monoclinic ordered Mg0.75Zn0.25V2O4 [C2] | r2SCAN+U | average on-site harmonic force constant for magnesium: 196 N/m | average on-site harmonic force constant for zinc: 168 N/m | average on-site harmonic force constant for vanadium: 309 N/m | average on-site harmonic force constant for oxygen: 220 N/m
La2TeF4 [R-3m] | DFT (r2SCAN) | average on-site harmonic force constant for lanthanum: 157 N/m | average on-site harmonic force constant for tellurium: 84 N/m | average on-site harmonic force constant for fluorine: 82 N/m
Cu2MnHfS4 [I-42m] | DFT (r2SCAN) | average on-site harmonic force constant for copper: 58 N/m | average on-site harmonic force constant for manganese: 106 N/m | average on-site harmonic force constant for hafnium: 271 N/m | average on-site harmonic force constant for sulfur: 149 N/m
trigonal BaGeV2O8 [P-3] | DFT (r2SCAN) | average on-site harmonic force constant for barium: 69 N/m | average on-site harmonic force constant for germanium: 402 N/m | average on-site harmonic force constant for vanadium: 817 N/m | average on-site harmonic force constant for oxygen: 264 N/m
monoclinic Sr2CaAl2P4 [C2/m] | DFT (r2SCAN) | average on-site harmonic force constant for strontium: 61 N/m | average on-site harmonic force constant for calcium: 96 N/m | average on-site harmonic force constant for aluminum: 151 N/m | average on-site harmonic force constant for phosphorus: 123 N/m
orthorhombic CsMnCl3·2H2O [Pcca] | r2SCAN+U | average on-site harmonic force constant for cesium: 24 N/m | average on-site harmonic force constant for manganese: 107 N/m | average on-site harmonic force constant for oxygen: 560 N/m | average on-site harmonic force constant for hydrogen: 264 N/m | average on-site harmonic force constant for chlorine: 50 N/m
InCrF6 [R-3] | r2SCAN+U | average on-site harmonic force constant for indium: 334 N/m | average on-site harmonic force constant for chromium: 451 N/m | average on-site harmonic force constant for fluorine: 141 N/m
cubic Y10Mn13C18 [I-43m] | DFT (r2SCAN) | average on-site harmonic force constant for yttrium: 176 N/m | average on-site harmonic force constant for manganese: 269 N/m | average on-site harmonic force constant for carbon: 242 N/m
tetragonal RuOF [P4_2/m] | DFT (r2SCAN) | average on-site harmonic force constant for ruthenium: 443 N/m | average on-site harmonic force constant for oxygen: 291 N/m | average on-site harmonic force constant for fluorine: 125 N/m
tetragonal calcium squarate [I4_1/amd] | DFT (r2SCAN) | average on-site harmonic force constant for calcium: 102 N/m | average on-site harmonic force constant for carbon: 825 N/m | average on-site harmonic force constant for oxygen: 419 N/m
orthorhombic CuScZrSe4 [Imma] | DFT (r2SCAN) | average on-site harmonic force constant for copper: 62 N/m | average on-site harmonic force constant for scandium: 117 N/m | average on-site harmonic force constant for zirconium: 134 N/m | average on-site harmonic force constant for selenium: 116 N/m
trigonal LaSnSbO6 [P312] | DFT (r2SCAN) | average on-site harmonic force constant for lanthanum: 147 N/m | average on-site harmonic force constant for tin: 446 N/m | average on-site harmonic force constant for antimony: 594 N/m | average on-site harmonic force constant for oxygen: 211 N/m